Simulation summary

| compound | symmetry | case | theory | remark | result |
|---|---|---|---|---|---|
| Pca2₁ HfO$_2$ with 6.25% Sc on cation sites, compensated by vacancies on 1.56% of O sites | - | (111) film, -3% biaxial strain, Hf$_{30}$Sc$_2$O$_{63}$ SQS cell, homogeneous polarization switching via Pbcm with O crossing the cation planes | HSE06 on r2SCAN+rVV10 geometries | not checked against measurements | ΔE$_{sw}$ (switching barrier) 159.8 meV per formula unit |
| dissociation of adsorbed NH$_3$ into adsorbed NH$_2$ and H on F-precovered Mo(321) (10.8 F atoms per nm²) | - | 1.11 nm² of surface per periodic cell | optB88-vdW//rev-vdW-DF2 | not checked against measurements | reaction energy E$_{rxn}$, non-interacting separate adsorbates -0.11 eV |
| TiC | Fm$\bar{3}$m | Ga diffusion via vacancies, on the C sublattice, in a pair with one C vacancy | r2SCAN | - | Q$_B$(Ga, TS) from Bader charge analysis -0.33 e; Ga magnetic moment at the saddle point 0 Bohr magnetons; relaxation volume at the saddle point 17.8 Å3; minimum Ga-C distance at the transition state 2.00 Å; minimum Ga-Ti distance at the transition state 2.37 Å |
| a 2-atom Mo cluster on bare β-Si3N4(0001) | - | lowest form found, unreacted with the surface | HSE06+D3(BJ)//r2SCAN+rVV10 | the same calculation in r2SCAN+rVV10 missed its lab check; an atom lies within the surface; the surface is metastable, as it has a lower form | cohesive energy per atom of the adsorbed cluster, including its bonding to the surface, vs. free atoms (positive = bound) 5.20 eV |
| the first intermediate in the aqueous cleavage of the Si-O bond of Si(OH)3-OH by water (helped by NH3) | - | 3 further explicit waters, etchant at 1 mol/L, associative path; at this point: adduct | B3LYP-D4/C-PCM | - | Si(central)–O(leaving) bond length 1.690 Å |
| reaction iPr-dad* → 2 CH3CH(CH3)NCH* on Al-terminated NiAl(100) | - | iPr-dad: 1,4-diisopropyl-1,4-diazabutadiene | harmonic transition-state theory on r2SCAN+rVV10//rev-vdW-DF2 | the same calculation in rev-vdW-DF2 missed its lab check on barriers | log₁₀ of the forward rate constant k$_f$ (s⁻¹) at 200 °C 4.2; log₁₀ of the forward rate constant k$_f$ (s⁻¹) at 300 °C 5.8; log₁₀ of the forward rate constant k$_f$ (s⁻¹) at 400 °C 7.0; common logarithm of the rate constant of the back reaction in s⁻¹ per site, at 300 °C and unit coverages -2.9; log10 of the reactive uptake coefficient per gas-surface collision at T = 300 °C 0.0 |
| TiO$_2$ (anatase, 16 f.u.) with Nd on 1 of the Ti sites and 1 H in interstitial positions | - | zero-stress geometry in Pm, lowest-energy atomic arrangement found, directions of the perfect anatase cell, taking a ≤ b | PBEsol | the same calculation in r2SCAN+rVV10 missed its lab check | polar soft-mode frequency ω$_{SM}$ along a 57 1/cm; wavenumber of the soft transverse optical phonon polarised along b 124 1/cm; polar soft-mode frequency ω$_{SM}$ along c 274 1/cm; proportion of the ionic dielectric response along a arising from the soft phonon 0.16; Δε$_{soft}$/ε$_{ion}$ along b 0.12; relative contribution of the soft mode to the lattice dielectric constant along c 0.11 |
| clean anatase TiO$_2$ (101) slab | - | reaction Ti(tfac)2* + Htfac(g) → Ti(tfac)3* + H* (on O) (tfac = trifluoroacetylacetonate) at a top Ti atom (originally bonded to 5 O), simulation cell with a 1.55 nm² cross-section parallel to the surface | ωB97M-V//r2SCAN+rVV10 | not checked against measurements; a state may be metastable; crowded by its periodic images | ΔE$_{uptake}$ of the ligand -0.87 eV |